DFT results

| compound | symmetry | case | method | result |
|---|---|---|---|---|
| Sn₃Se₄Te₂ | No. 164 | -0.8% uniaxial strain along [11-20] | r2SCAN+D3(BJ) | volume 28 A^3/atom |
| Nb₂ZnC | No. 194 | - | HSE06 hybrid DFT | near-Fermi-level density of states (DOS, window half-width ≈ 0.2 eV) 0.237 states/eV per atom |
| stannite Ag₂ZnSnS₄ | - | +0.5% biaxial strain in the (001) plane | GW (G0W0@r2SCAN) | calculated smallest valence-to-conduction band gap at the same k-point 1.338 eV |
| Ni₂PdIn | No. 123 | on the lattice of Ni2AuIn | SCAN | calculated band gap Eg 0.0 eV |